DFT results

[LDA] VW (No. 65) (remark: without LO-TO splitting): top optical phonon = 288 cm⁻¹
[PBEsol] BaSnHf2O6 (P4/mmm) (remark: without LO-TO splitting): top optical phonon = 805 cm⁻¹